According to r²SCAN, tetragonal TiCu2P in I41/amd has a ħω_p (intraband, unscreened) of 3.17 eV, a lowest of the three principal unscreened plasma energies of 2.69 eV, an αs (opaque sample) of 45 %, a visible transmittance T_vis at a film thickness of 10 nm of 23 % and an average interband dielectric loss factor ε″ over the 800–2500 nm band of 35.
According to r2SCAN+rVV10, monoclinic CuSb2F8 in C2/m has a Cu–F nearest-neighbor distance of 1.83 angstrom and a Sb–F nearest-neighbor distance of 2.00 angstrom.
At the r2SCAN shifted to the HSE06 gap level, Y2MnO2Se2 in P-4m2 shows a refractive index at 589 nm (E ⊥ c) of 2.55 and a refractive index at 589 nm for light polarized along c of 2.42.
At the r²SCAN level, orthorhombic Sr2Zn2In in Cmmm shows an absorption cross section per unit volume of a small sphere in water from 400 to 700 nm of 30 μm²/μm³ and an absorption cross section per unit volume of a small sphere in water from 700 to 1350 nm of 5.6 μm²/μm³.